{"formula": "the aqueous cleavage of the Si-Ge bond of SiH2(OH)-GeH3 (a cluster model of SiGe) by F⁻", "case": "3 further explicit waters, etchant at 1 mol/L, associative path", "xc": "DLPNO-CCSD(T)/CBS//B3LYP-D4 plus ωB97M-V/SMD solvation", "remark": "this method missed its lab check", "Gibbs energy of the reactant complex relative to the separated reactants (25 °C) [kJ/mol]": 23.9, "Gibbs energy of the first intermediate relative to the separated reactants (adduct, 25 °C) [kJ/mol]": 35.3, "Gibbs energy of the second transition state relative to the separated reactants (Si-Ge breaks, 25 °C) [kJ/mol]": 33.8, "Gibbs energy of the second intermediate relative to the separated reactants (with the bond broken and a new group on the center, 25 °C) [kJ/mol]": 22.4, "Gibbs energy of the third transition state relative to the separated reactants (H transfer, 25 °C) [kJ/mol]": 26.8, "Gibbs energy of the product complex relative to the separated reactants (25 °C) [kJ/mol]": -50.9}